Calculated properties

Task: estimate the HSE06 on r2SCAN geometries result for substitutional Be on the Ga site at the Ga core of the undissociated 60° dislocation in AsGa (F-43m) (Burgers vector 1/2⟨110⟩, line along ⟨110⟩, glide plane (111), core structure: glide set, with a 5/7 ring and a single period, one defect per 16.0 Å of line) (remark: the same calculation in r2SCAN missed its lab check in Si; includes the potential of a charged line, which depends on the cell).
Answer: defect–dislocation binding energy at EF = EV + 0.17 eV, positive for attraction 0.30 eV and defect–dislocation binding energy at EF = EV + 1.08 eV, positive for attraction 0.30 eV